Calculated properties

DFT (r2SCAN) gives the (001) surface of Si5C2O14 (space group P-4n2) a surface energy of 1.0 J/m².

DFT (r2SCAN) gives the (100) surface of PtSrH₃ (space group Pm-3m) (remark: perhaps lowered by a distortion) a surface energy of 0.6 J/m².

DFT (r2SCAN) predicts that the (101) surface of K4CdAsP (space group I4mm) has a surface energy of 0.1 J/m².

r2SCAN+rVV10 predicts that the (112) surface of AlMn₂AgTe₄ (space group I-42m) (remark: may be polar) has a surface energy of 0.6 J/m².

DFT (r2SCAN) gives the (101) surface of BaO₂Cl (space group P-4m2) (remark: perhaps lowered by a distortion) a surface energy of 0.2 J/m².

DFT (r2SCAN) gives the (041) surface of Ni₄ScP₂ (space group Cmmm) (spin polarisation off) a surface energy of 1.5 J/m².

DFT (r2SCAN) gives the (116) surface of Mn4Ir3Ga (space group I-4m2) a surface energy of 2.0 J/m².

r2SCAN+rVV10 predicts that the (211) surface of SnCdSb₂ (space group I-42d) has a surface energy of 0.6 J/m².

DFT (r2SCAN) gives the (0001) surface of AlMnLa₂Si₂ (space group P-3m1) a surface energy of 1.2 J/m².

DFT (r2SCAN) predicts that the (010) surface of RuCo₄La (space group Cmmm) has a surface energy of 1.6 J/m².

DFT (r2SCAN) predicts that the (101) surface of Hg2S2O7 (space group P2) has a surface energy of 0.1 J/m².

DFT (r2SCAN) predicts that the (011) surface of PbK₄O₄ (space group P-1) has a surface energy of 0.4 J/m².

r2SCAN+rVV10 gives the (010) surface of GaInS₃ (space group Cc) a surface energy of 0.6 J/m².

DFT (r2SCAN) gives the (320) surface of wurtzite-derived BeSiN₂ (remark: may be polar) a surface energy of 2.7 J/m².

DFT (r2SCAN) gives the (112) surface of ThMn₂La₂P₂O₄ (space group I4/mmm) a surface energy of 1.6 J/m².

DFT (r2SCAN) predicts that the (013) surface of CoWB (space group Pnma) (spin polarisation off) has a surface energy of 3.7 J/m².